Simulation summary

## orthorhombic As2O7Zr [Pnnm]
r²SCAN results
O 2p orbital occupancy per atom: 5.0
barycentre of the filled part of the O 2p band referenced to the valence band edge E_v: -2.21 eV

## Ba2GaGeAs [P21/m]
r2SCAN+rVV10 results
occupied As 4p band center relative to the Fermi level: -1.87 eV

## monoclinic NbO2 [P2_1/c]
r²SCAN results
principal EFG component V_zz at the Nb site: -3.09 ×10²¹ V/m²
EFG asymmetry (Nb): 0.51
size of the Nb NMR quadrupolar coupling C_Q: 23.9 MHz
highest-frequency Nb NQR line: 3.90 MHz

## SrCuSb [P63/mmc]
HSE06 with spin–orbit coupling results
electron effective mass: 0.75 m_e

## tetragonal InNb2Ta [P4/mmm]
r²SCAN results
bare conduction-electron plasma energy E_p: 3.77 eV
minimum unscreened plasma energy over polarizations: 2.88 eV
ħω of the lowest plasmon: 19.52 eV
α_s (opaque sample): 42 %
daylight transmittance of a 10 nm film: 17 %
width of the energy range where the principal components of Re ε differ in sign: 0.00 eV

## rhombohedral Ce2CsO12P3 [R-3c]
r²SCAN results
principal EFG component V_zz at the P site: -0.27 ×10²¹ V/m²
EFG asymmetry (P): 0.10

## hexagonal BiC2GaZr4 [P-6m2]
r²SCAN results
incompressibility: 130 GPa

## monoclinic Ag5Pd2 [C2/m]
r²SCAN results
⟨V_Bader⟩(Pd): 17.1 Å³
⟨V_Bader⟩(Ag): 16.3 Å³

## orthorhombic Nd2S5Th [Pnma]
r2SCAN shifted to the HSE06 gap results
remark: 4f levels left out
theoretical absorption onset relative to the band gap: 0.47 eV
direct absorption edge (α = 10 μm⁻¹): 3.63 eV
direct absorption coefficient at 589 nm: 0.00 per μm
ideal solar cell efficiency for a 0.5 μm thick absorber with direct absorption only: 9.3 %

## tetragonal Ca3O7Ti2 [I4/mmm]
r²SCAN results
incompressibility: 167 GPa

## trigonal AsO6SrTa [P312]
HSE results
theoretical smallest direct gap: 4.45 eV
theoretical E_g^SOC: 4.37 eV
theoretical spin-orbit-corrected direct band-gap energy: 4.41 eV

## monoclinic Cu3Mo2O10 [P2_1/c]
r²SCAN results
stiffness coefficient c46: 3.2 GPa

## tetragonal Cl4CuIn [I-4]
r2SCAN+rVV10 results
Cu 3d orbital occupancy per atom: 9.8
barycentre of the filled part of the Cu 3d band referenced to the valence band edge E_v: -0.39 eV
In 5s orbital occupancy per atom: 0.8
barycentre of the filled part of the In 5s band referenced to the valence band edge E_v: -8.18 eV
In 5p orbital occupancy per atom: 1.4
Cl 3p orbital occupancy per atom: 5.4

## YPd4P2 [Pnma]
r²SCAN results
Y 4d orbital occupancy per atom: 2.0
occupied Y 4d band center relative to the Fermi level: -3.13 eV
Pd 4d orbital occupancy per atom: 9.2
occupied Pd 4d band center relative to the Fermi level: -3.63 eV
P 3p orbital occupancy per atom: 3.7
occupied P 3p band center relative to the Fermi level: -4.69 eV

## orthorhombic Cs2O7PbTa2 [Imm2]
r²SCAN results
cell volume per atom: 16.5 Å^3/atom

## orthorhombic Ge2Hf2NbV [Immm]
r²SCAN results
shear modulus G: 84.1 GPa
Young's modulus: 215 GPa
Poisson ratio (ν): 0.28
calculated density: 10.3 g/cm³
incompressibility K: 161 GPa
universal elastic anisotropy index: 1.5